Compound & Space group & Method & Result \\
\hline
Sc₃Hf₂TiN₆ & C2/m & DFT (r2SCAN) & unscreened Drude ħω_p 5.09 eV; unscreened plasma energy (minimum over polarisation directions) 4.57 eV; energy of the lowest-lying plasmon 2.34 eV; width Δ(ħω) of the transparency band above the plasmon 0.24 eV; −Re(ε)/Im(ε) at a wavelength of 633 nm 2.0; fraction of incident sunlight absorbed by an opaque specimen 37 % \\
Ti₆Si₂P & P6̄2m & DFT (r2SCAN) & unscreened Drude ħω_p 2.36 eV; unscreened plasma energy (minimum over polarisation directions) 1.67 eV; energy of the lowest-lying plasmon 18.70 eV; −Re(ε)/Im(ε) at a wavelength of 633 nm 0.33; fraction of incident sunlight absorbed by an opaque specimen 43 %; visible light transmission (VLT) through a 10 nm film 32 % \\
Pt₅Ag₆ & C2/m & DFT (r2SCAN) & unscreened Drude ħω_p 5.21 eV; unscreened plasma energy (minimum over polarisation directions) 4.18 eV; energy of the lowest-lying plasmon 22.47 eV; −Re(ε)/Im(ε) at a wavelength of 633 nm 0.46; fraction of incident sunlight absorbed by an opaque specimen 34 %; visible light transmission (VLT) through a 10 nm film 26 % \\
ZrNbGe & Pnma & DFT (r2SCAN) & unscreened Drude ħω_p 3.00 eV; unscreened plasma energy (minimum over polarisation directions) 2.50 eV; energy of the lowest-lying plasmon 18.54 eV; fraction of incident sunlight absorbed by an opaque specimen 45 %; visible light transmission (VLT) through a 10 nm film 23 %; hyperbolic window width 0.00 eV \\